DFT results

DFT-PBEsol gives AlAs4B2Ga (Cm) an E_f of -0.06 eV per atom.
hybrid DFT (HSE06) gives HfMo5 (P4/mmm) an E_f of -0.03 eV per atom.
DFT (r2SCAN) predicts that GaNb (Cmcm) has an E_f of -0.42 eV per atom.
HSE06+D3(BJ) gives ordered ZrSe0.75S1.25 (Cm) an E_f of -1.74 eV per atom.
DFT-PBEsol gives Zr2TaRu6Zn3 (Cmmm) an E_f of -0.28 eV per atom.
SevenNet-l3i5 (machine-learned potential) gives Ag2Sn (C2/c) an E_f of 0.00 eV per atom.
hybrid DFT (HSE06) gives As3GaIn2 (P3m1) an E_f of -0.38 eV per atom.
DFT (r2SCAN) gives Ca5S3SeTe (Cm) an E_f of -2.29 eV per atom.
MACE-MPA-0 (machine-learned potential) gives Y3NiLi2Al3 (P-62m) an E_f of -0.35 eV per atom.
hybrid DFT (HSE06) gives Al2MnPb (I4/mmm) an E_f of 0.19 eV per atom.
r²SCAN+SOC predicts that CHf6 (P-31m) has an E_f of -0.30 eV per atom.
PET-OMat-S (machine-learned potential) predicts that AlGaNbTi (Pmmm) has an E_f of -0.39 eV per atom.
vdW-DF3-opt2 gives Cd3Hg3S5Se (P3m1) (remark: doubtful: it includes the strain energy of another functional's geometry) an E_f of -0.43 eV per atom.
hybrid DFT (HSE06) gives Ba4LiZn (P4/mmm) an E_f of -0.05 eV per atom.
OFR2 gives TaNi5 (Cmmm) (remark: doubtful: it includes the strain energy of another functional's geometry) an E_f of -0.23 eV per atom.
MACE-MPA-0 (machine-learned potential) predicts that AsGa2In2P2Sb (P2) has an E_f of -0.23 eV per atom.